First-principles data

Ga4Al4N2As5P (space group Cm) was studied in DFT-LDA (remark: doubtful: it includes the strain energy of another functional's geometry), where its E_f equals -0.46 eV per atom. Ru4GeSn3 (space group R3, no. 146) was studied in DFT (PBE), where its E_f equals 0.07 eV per atom. Within MS2, an isolated sheet of Al5GaSe6 (remark: doubtful: it includes the strain energy of another functional's geometry) is found to have an E_f of -0.79 eV per atom. zinc-blende GaAs was studied in PET-MAD-S 1.6+D3(BJ) (machine-learned potential), where its E_f equals -0.44 eV per atom. Measurements on it find a formation enthalpy of -71 kJ/mol (298 K). Within PET-OMat-S (machine-learned potential), Pb6S3SeTe2 (space group P2/m, no. 10) is found to have an E_f of -0.47 eV per atom. Within RPBE, ferroelectric orthorhombic ZrO2 (remark: doubtful: it includes the strain energy of another functional's geometry) is found to have an E_f of -3.21 eV per atom. As measured, ZrO2 (baddeleyite, P21/c) has a formation enthalpy of -1097.5 kJ/mol (298.15 K). Within PBE+D3(BJ), In4Se3S (space group R3m, no. 160) is found to have an E_f of -0.50 eV per atom. Within PBE+D3(BJ), InGaB6Sb8 (space group Amm2, no. 38) (remark: doubtful: it includes the strain energy of another functional's geometry) is found to have an E_f of 0.43 eV per atom.